interstitial H near the interface of amorphous Al2O3 on ZnO(11-20) (within amorphous Al₂O₃, 1.8 Å off interface 1, attached to 1 O in charge state q = +1, to 1 Al in charge state q = -1) was studied in HSE06 hybrid DFT (remark: one site in one model; a metastable level; this method missed its lab check; includes rebonding), where its optical (vertical) defect level for charge -1 → 0, referenced to the valence band edge of ZnO equals 0.07 eV, its ionic relaxation energy in charge state 0 after a vertical transition from charge state -1 equals 1.64 eV and its total mass-weighted displacement, 0/-1 equals 6.4 amu^½ Å.